DFT results

Calculations on ordered TiNb0.5Ta0.5Co2Si2 (space group Pmm2, No. 25) with HSE06 hybrid DFT (remark: doubtful: the cell and its end members may not have kept one structure) yield an energy of mixing from Ti3TaCo4Si4 and Nb3TaCo4Si4 in the Pmm2 structure of 75.07 meV/atom.